Simulation summary

Q: What does SevenNet-l3i5+D3(BJ) (machine-learned potential) give for high quartz (silica) ((11-20)-plane biaxial strain: -2.4%)?
A: The energy relative to the unstrained cell is 10.06 meV/atom and the mean in-plane stress, positive in tension is -4.815 GPa.

Q: What does PET-OMAD-S (machine-learned potential) give for diniobium carbide [P-3m1, #164] (+1.5% axial strain along [11-20] at fixed cross-section)?
A: The energy relative to the unstrained cell is 3.263 meV/atom and the uniaxial stress, positive in tension is 4.978 GPa.

Q: What does MACE-MPA-0 (machine-learned potential) give for a sheet of GaTe (-2.4% biaxial strain in its plane)?
A: The energy relative to the unstrained cell is 9.704 meV/atom and the mean in-plane stress, positive in tension is -1.825 N/m.

Task: estimate the EAM (force field) result for Co2NiCu2 [P3m1, #156] (uniaxial [0001] strain of +1.5%).
Answer: energy relative to the unstrained cell 1.912 meV/atom and uniaxial stress, positive in tension 3.558 GPa

Q: What does MACE-MPA-0 (machine-learned potential) give for ordered Si0.75Sn0.25 [P-4m2, #115] ((001)-plane biaxial strain: -1.6%)?
A: The energy relative to the unstrained cell is 3.712 meV/atom and the mean in-plane stress, positive in tension is -1.550 GPa.

Task: estimate the PET-OMat-S (machine-learned potential) result for Sr2TiNbO6 [P4/mmm, #123] ((001)-plane biaxial strain: -1%).
Answer: energy relative to the unstrained cell 2.971 meV/atom and mean in-plane stress, positive in tension -3.753 GPa

Q: What does r²SCAN give for RuNiSi2 [P2_1, #4] (+2% axial strain along [010] at fixed cross-section)?
A: The energy relative to the unstrained cell is 4.631 meV/atom and the uniaxial stress, positive in tension is 6.173 GPa.

Q: What does r2SCAN+D3(BJ) give for Al4TeSeS2 [P3m1, #156] ((0001)-plane biaxial strain: +1%)?
A: The energy relative to the unstrained cell is 1.822 meV/atom and the mean in-plane stress, positive in tension is 1.198 GPa.

Task: estimate the PET-OMAD-S (machine-learned potential) result for titanium dioxide [P3_221, #154] ((0001)-plane biaxial strain: +1.6%).
Answer: energy relative to the unstrained cell 1.969 meV/atom and mean in-plane stress, positive in tension 1.061 GPa

Task: estimate the GGA-PBEsol result for ordered In0.5Ga1.5O3 [Cm, #8] ((010)-plane biaxial strain: +0.5%).
Answer: energy relative to the unstrained cell 0.244 meV/atom and mean in-plane stress, positive in tension 1.031 GPa

Task: estimate the GGA-PBE result for an isolated sheet of HfZrS2Se2 (+1% equibiaxial in-plane strain).
Answer: energy relative to the unstrained cell 2.156 meV/atom and mean in-plane stress, positive in tension 0.846 N/m

Q: What does LDA give for stannite-type CuZn2GaS4 (uniaxial [001] strain of +1.5%)?
A: The energy relative to the unstrained cell is 0.876 meV/atom and the uniaxial stress, positive in tension is 1.039 GPa.

Task: estimate the GGA-PBEsol result for Sr2HfTiO6 [Amm2, #38] ((001)-plane biaxial strain: +2%).
Answer: energy relative to the unstrained cell 9.752 meV/atom and mean in-plane stress, positive in tension 6.099 GPa

Task: estimate the PET-OMat-S (machine-learned potential) result for Ti2CuAl [Cmmm, #65] (+3.6% axial strain along [100] at fixed cross-section).
Answer: energy relative to the unstrained cell 7.614 meV/atom and uniaxial stress, positive in tension 4.250 GPa

Q: What does SevenNet-0 (machine-learned potential) give for FeCoB2 [Pmn2_1, #31] ((010)-plane biaxial strain: -1%)?
A: The energy relative to the unstrained cell is 1.703 meV/atom and the mean in-plane stress, positive in tension is -3.532 GPa.

Task: estimate the LDA result for TiSiC2 [P3m1] (+1% biaxial strain in the (0001) plane).
Answer: energy relative to the unstrained cell 2.801 meV/atom and mean in-plane stress, positive in tension 3.898 GPa